formula	symmetry	case	method	volume [Å³/atom]
ZrFeNi6	P4/mmm	-	EAM (force field)	12
ZrHfSc6Mg4	I4/mmm	under biaxial strain of +2% in the (001) plane	HISS	24